First-principles data

| formula | space group | case | method | remark | result |
|---|---|---|---|---|---|
| (0001) surface of GaN, three quarters of its topmost gallium atoms capped by OH and the remainder by H2O, after exchanging 2.9 OH per square nanometer for chlorine | - | 1.05 nm² cell | rev-vdW-DF2//r²SCAN+rVV10 | the polar slab has an unscreened field; the starting surface has a lower form | ΔE_vac vs. the unmodified surface (referenced to the potential deep in the slab) 0.39 eV |
| monoclinic HfO2 | - | W substitutional on Hf (W(Hf)), charge +1, spin 1/2, about C1 symmetry, nucleus: W with 7 O at 1.91 to 2.21 Å, part of the defect and with the most spin | HSE06 | - | site spin magnetisation (Voronoi-cell integration) 0.764 electrons; spin-up minus spin-down s occupation in the atom's PAW sphere 0.041 electrons; spin-up minus spin-down p occupation in the atom's PAW sphere 0.003 electrons; d-projected spin magnetization within the atom's PAW sphere 0.743 electrons |
| amorphous In-Ga oxide (In:Ga = 3:1) | - | In atom (bonded to 6 O at 2.11 to 2.54 Å), defect-free, quenched sample 4 | HSE06 on r²SCAN geometries | such values missed their lab check, which had only other elements; a learned potential made the glass | C_Q (e²qQ/h) of ¹¹⁵In -242 MHz |
| C2H2 on Si0.5Ge0.5(100)-(2×1):H, one H on every dimer atom | - | coverage 0.82 per nm², reacted: 1 of its C on 1 Ge, 1 of its C on 1 Si, inserted into a surface bond, and in the surface 1 Ge-Si bond opened | RPBE-D3//r²SCAN+rVV10 | not checked against measurements; one random arrangement of the alloy; other products may be lower | reactive adsorption energy relative to the gas-phase molecule (negative = exothermic) -1.72 eV |
| dissociation step *Co(PF3)3 → *Co(PF3)2 + *PF3 on the (100) facet of CoSi terminated by both Co and Si | - | - | RPBE//rev-vdW-DF2 | this method puts whole depositions too far uphill; a bond is so stretched that an adsorbate may be little more than its pieces | ΔE of reaction with adsorbates at infinite separation -1.40 eV |
| monoclinic ZrO2 | P21/c | Cu on Zr's site, charge 0, spin 1/2, about C1 symmetry, nucleus: Zr with 7 O at 2.08 to 2.18 Å, 2.08 Å from the atom with the most spin | r²SCAN on HSE06 geometries | - | site spin magnetisation (Voronoi-cell integration) -0.019 electrons |
| amorphous-phase InGaZnO4 | - | O atom (neighbours Ga at 1.89 Å (which has 4 O), Ga at 2.04 Å (5 O), Zn at 2.08 Å (4 O), Zn at 2.16 Å (4 O); 3.71 Å from the defect) at an O vacancy (charge +2; the missing O was bonded to 1 Ga and 2 Zn; nearest metals Zn at 2.3 Å, Zn at 3.0 Å, Ga at 3.4 Å, Zn at 3.5 Å and Ga at 3.6 Å), 1 eV broadening, energy scale calibrated to ZnO's measured peak | r²SCAN with half a core hole | such values missed their lab check; a learned potential made the glass; includes a lasting rearrangement of the glass | leading-edge position of the O K-edge XAS at σ_abs = 0.25 Mb 532.33 eV; center of mass of the O K-edge XAS spectrum between 528 and 548 eV 538.78 eV; oxygen K-edge absorption peak energy (1st of 2 peaks) 535.3 eV; O K-edge XAS peak position (peak 2 of 2) 541.2 eV |
| amorphous In-Ga-Zn-O (In:Ga:Zn = 4:2:3) | - | O atom (bonded to 2 In and 1 Ga; 3.18 Å from the defect) at an O vacancy holding one H (charge -1; as H on metal; the missing O was bonded to 3 In and 1 Zn; nearest metals In at 1.9 Å, In at 2.2 Å, In at 2.2 Å, In at 2.4 Å and Zn at 2.9 Å) | HSE06 on r²SCAN geometries | such values missed their lab check; a learned potential made the glass; it may ionize in a larger cell; metals trap two of the electrons, and in HSE06 such forms are almost never as stable as charge +1 | ¹⁷O QCC (C_Q) 4.30 MHz |
| gaseous SiMe3(NEt2) | - | name: (diethylamino)trimethylsilane | binary-encounter-Bethe (BEB) theory on Hartree-Fock orbitals with an ωB97M-V threshold | not checked against measurements | k_ion (Maxwellian electrons, k_BT = 2 eV) 6.4e-16 m³/s; k_ion (Maxwellian electrons, k_BT = 3 eV) 4.6e-15 m³/s; k_ion (Maxwellian electrons, k_BT = 5 eV) 3e-14 m³/s; k_ion (Maxwellian electrons, k_BT = 10 eV) 1.6e-13 m³/s |
| amorphous Al2O3 with 7.2×10¹⁴ OH/cm² | - | reaction [C6H5N]H* + MoO2Cl2 → [C6H5N]MoO2Cl* + HCl at a full inhibitor layer of aniline (bound by aniline + OH* → C6H6N* + H2O; 4.5 per nm²), less one molecule per cell,, 1.11 nm² cell | rev-vdW-DF2//r²SCAN+rVV10 | not checked against measurements; one patch of a glass that a learned potential made; the slab has a lower form | energy of the transition state with respect to the separated reactants 0.28 eV; energy barrier with respect to the adsorbed state 0.68 eV; E(adsorbed products) − E(separated reactants) -0.09 eV; net reaction energy with reactants and products at infinite separation 0.03 eV |
| substitutional W on the Ti site in amorphous TiSi | - | mean over sites | r²SCAN | not checked against measurements; a learned potential made the glass; sites were chosen for an easy hop of the host's atom | activation barrier for a jump into an adjacent vacant Ti site 1.26 eV |
| aqueous conversion of [Mn(HO2)2(H2O)4] (octahedral, sextet, ligand bound by 2 O, protonated at O ×2) to [Mn(HO2)2(H2O)3] (trigonal bipyramidal, sextet, ligand bound by 2 O, protonated at O ×2) | - | balanced by liquid water; ligand, in any protonation state: peroxide | LC-ωPBE-D3(BJ)/SMD//B3LYP-D4 with no outer waters | not checked against measurements | Gibbs energy change under standard-state conditions at 25 °C -6.4 kJ mol⁻¹ |
| adsorbed W(CO)6 on clean CoSi2(111) with a Si–Co–Si triple layer as the outermost layer | - | coverage 0.91 per nm², intact | r²SCAN+rVV10 | not checked against measurements; partly dissociated, with a bond stretched by over 18%; at best metastable, as a reacted form is lower in r2SCAN+rVV10 | E_slab+ads − E_slab − E_ads,free -0.95 eV |
| bimolecular gas-phase exchange TaI5 + AlH(CH3)2 → TaHI4 + Al(CH3)2I | - | - | ωB97M-V//ωB97X-D3(BJ) | not checked against measurements | ΔH_rxn at 298 K -71.8 kJ mol⁻¹; reaction Gibbs energy Δ_rG at 100 °C and 1 bar -77.7 kJ mol⁻¹; reaction Gibbs energy Δ_rG at 200 °C and 1 bar -79.5 kJ mol⁻¹; reaction Gibbs energy Δ_rG at 300 °C and 1 bar -81.3 kJ mol⁻¹; reaction Gibbs energy Δ_rG at 400 °C and 1 bar -83.1 kJ mol⁻¹ |
| β-Si3N4 | P63/m | Ta interstitial (Ta(i)), charge +2, spin 3/2, about S6 symmetry, nucleus: Si with 4 N at 1.72 to 1.79 Å, 3.47 Å from the atom with the most spin, mean of 6 alike | HSE06 | the isotropic part lacks core polarization | eigenvalue of A(²⁹Si) closest to zero -7.53 MHz; intermediate-magnitude principal value of the ²⁹Si hyperfine tensor -7.74 MHz; ²⁹Si principal hyperfine coupling constant of largest magnitude -9.06 MHz |
| pristine Al(111) | - | C atom (in C2H6N; bonded to 3 H and N; one of 2 alike) of the adsorbed product of the step Hf(NMe2)4 → Hf(NMe2)3* + NMe2*, coverage 0.91 per nm² | r²SCAN ΔSCF on r²SCAN+rVV10 geometries | not checked against measurements; the product may have lower forms | C 1s core-level shift (CLS) referenced to C with 3 H and one N as neighbors in the free Hf(NMe2)4 molecule, with the adsorbate-free substrate's work function added -1.29 eV; initial-state contribution to the C 1s core-level shift relative to C bonded to 3 H and N in gas-phase Hf(NMe2)4, with the work function of the adsorbate-free surface added 0.56 eV; final-state (screening) part of the C 1s shift (relative to C bonded to 3 H and N in gaseous Hf(NMe2)4, after adding the adsorbate-free surface's work function) -1.85 eV |
| GeN(g) + e⁻ → Ge⁻(g) + N(g) | - | parent molecule: germanium mononitride | B2GP-PLYP-D3(BJ)//ωB97X-D3(BJ) | not checked against measurements; spin-contaminated | E_th (thermochemical, 0 K) 2.15 eV |
| normal-density amorphous SiO2 generated by bond switching | - | reaction Si-O + NH3 → Si-NH2 + H-O of one molecule with one Si-O bond, at one 1.63 Å bond picked for a low transition state, with the attacked Si bonded to 4 O, and the leaving O to 2 Si at an angle of 133° to the bond | transition-state theory on r²SCAN+rVV10 | not checked against measurements; the glass is a bond-switching model; other bonds change too; includes the molecule's move from another atom, where it may react more easily; no tunnelling or back reaction | log10(A/s⁻¹) at 25 °C (ZPE term included in A) 14.0; log₁₀ k (k in s⁻¹, from the reactant complex, 400 °C) 4.9; log10(A/s⁻¹) at 400 °C (ZPE term included in A) 13.2; log₁₀ k (k in s⁻¹, from the reactant complex, 900 °C) 8.2; log10(A/s⁻¹) at 900 °C (ZPE term included in A) 12.9 |
| Ir(111), with a quarter layer of O in fcc hollows (2×2) | - | Si atom (bonded to H and 3 C) of intact adsorbed SiHMe3, coverage 0.98 per nm² | r²SCAN on r²SCAN+rVV10 geometries | at best metastable, as a reacted form is lower | initial-state Bader charge of Si (no core hole) 2.71 e; q_Bader(Si) with the core hole (hole charge included) 1.65 e; adsorbate's uptake of Bader electrons in response to core ionisation (overstates the charge transfer) 0.55 |
| pseudomorphic platinum on aluminum (100) | - | - | RPBE | the same calculation in r2SCAN+rVV10 missed its lab check on wetting | layer 1 addition energy per atom, relative to the equilibrium bulk metal (negative: wets) -1.24 eV; energy per atom to add ML 2, referenced to strain-free bulk metal 0.45 eV; energy per atom to add ML 3, referenced to strain-free bulk metal 0.08 eV; first-monolayer wetting energy per unit area relative to the bulk metal (negative = wetting) -2.41 J/m2; mean adatom binding energy in the first ML, gas-phase atom reference (positive = bound) 6.07 eV; energy per atom to bury the first monolayer beneath the top substrate layer -0.29 eV |
| 4H-SiC | P63mc | interstitial Sn, in the lowest form on its migration path | r²SCAN | a rival form or path lies close; not checked against measurements | lowest principal value of the elastic dipole tensor for q = +2, E_F = E_VBM (positive = expansive) 25.5 eV; middle principal elastic dipole moment at charge +2, Fermi level at VBM (sign convention: positive expands the crystal) 31.4 eV; highest principal component of the elastic dipole tensor, P_max (charge state +2, Fermi level at the valence band maximum, positive for expansion of the host) 33.1 eV |
| wurtzite-structure AlN with 33.3% of its cation sites occupied by La | - | stress-free, one quasi-random Al32La16N48 cell | r²SCAN+rVV10 | - | √(C_33^D/ρ) 7.12 km/s |
| amorphous In-Ga-Zn-O (In:Ga:Zn = 1:3:6) | - | Zn atom (neighbours O at 1.88, 1.89 and 1.92 Å; nearest metal Ga at 3.00 Å; 2.76 Å from the defect) at an O vacancy (charge +2; the missing O was bonded to 1 In and 3 Zn; nearest metals Zn at 2.2 Å, In at 2.4 Å, Zn at 2.8 Å, Ga at 3.0 Å and Zn at 3.0 Å) | HSE06 on r²SCAN geometries | such values missed their lab check; a learned potential made the glass | electric quadrupole interaction constant C_Q(⁶⁷Zn) 55.5 MHz; asymmetry η_Q of the quadrupole coupling tensor 0.08 |
| reaction producing Sc(OH)2(NH2)(H2O) plus Sc(OH)3(H2O) from Sc(OH)2(NHSc(OH)2(H2O))(H2O) and H2O in aqueous medium | - | undissociated molecules at 1 mol/L in pure water, no explicit solvent | ωB97M-V/SMD//B3LYP-D4 | checked against only a few measurements | change in Gibbs energy on reaction at 25 °C -48.1 kJ mol⁻¹; electronic energy change of the reaction -24.0 kJ mol⁻¹ |
| gas-phase dissociative ionization e⁻ + ZnCl(dmae) → ZnCl + dmae⁺ (rearranged) + 2 e⁻ | - | dmae: 2-dimethylaminoethoxo | r²SCAN-D4//ωB97X-D3(BJ) | not checked against measurements | E_th (thermochemical, 0 K) 9.12 eV |
| hydrogenated amorphous silicon carbonitride (SiCN:H) with 21% H (modelled as Si46N32C26H28) | - | one CO2 molecule, at one cell's bottleneck, in a ring of 10 Si, 6 C and 4 N atoms, centred 1.66 Å from the nearest atom of the undisturbed glass, closest contact O to H 2.18 Å | r²SCAN+rVV10 | the glass is a bond-switching model; for the intact gas, which may also react with the glass | hop length 2.8 Å; maximum host-atom displacement between the endpoints of the migration step 0.4 Å; saddle-point energy of that single hop relative to its higher-energy endpoint (lower-precision settings) 0.29 eV; energy barrier for that single jump from its lower-energy side at coarser settings 0.73 eV |
| isolated system of one neutral nickel atom and one neutral germanium atom | - | lowest electronic state found, head-on collision, by centre-of-mass energy | scalar-relativistic ωB97M-V | not checked against measurements | internuclear separation at closest approach for E = 1 eV 1.668 Å; internuclear separation at closest approach for E = 3 eV 1.584 Å; internuclear separation at closest approach for E = 10 eV 1.424 Å; internuclear separation at closest approach for E = 30 eV 1.227 Å; internuclear separation at closest approach for E = 100 eV 0.993 Å; internuclear separation at closest approach for E = 300 eV 0.779 Å |
| bare TaC(100) | - | - | r²SCAN+rVV10 | - | WF 3.59 eV |
| a-In-Zn-O (cation ratio In:Zn = 2:1) | - | In atom (neighbours O at 2.10, 2.14, 2.18, 2.30 and 2.50 Å; H at 1.83 Å; nearest metal In at 3.17 Å; 1.83 Å from the defect) at an O vacancy holding two H (charge +2; as one H on metal and a hydroxyl; the missing O was bonded to 4 In; nearest metals In at 2.1 Å, In at 2.2 Å, In at 2.7 Å, In at 3.1 Å and In at 3.5 Å) | LAK ΔSCF on r²SCAN geometries | not checked against measurements; a learned potential made the glass; without the cell's charged background, about 0.2 eV higher per unit of positive charge | core-electron binding energy shift ΔCEBE of In 3d from the In mean in the defect-free film 0.04 eV |
| the gas-phase dissociative ionization e⁻ + AlMe2(vinyl) → AlMe(vinyl) + CH3⁺ + 2 e⁻ | - | - | CCSD(T)//ωB97X-D3(BJ) | not checked against measurements | E_th (thermochemical, 0 K) 13.37 eV |
| aqueous silicon oxynitride etch step in which water breaks the Si-O bond of the model cluster SiF3-OSi(NH2)3 with the help of H3PO4 | - | 3 further explicit waters, etchant at 1 mol/L, associative path | LC-ωPBE-D3(BJ)/SMD//B3LYP-D4 | this method missed its lab check | activation free energy at 25 °C (largest rise from the reactants or any earlier minimum) 37.0 kJ mol⁻¹; per-bond log10 TST rate (rate in s⁻¹) for 1 M etchant at T = 25 °C 6.3 |
| ionizing collision of an electron with a free SiCl2(OH2) molecule producing SiCl(OH2) + Cl⁺ + 2e | - | - | r²SCAN-D4//ωB97X-D3(BJ) | not checked against measurements | E_th (thermochemical, 0 K) 17.45 eV |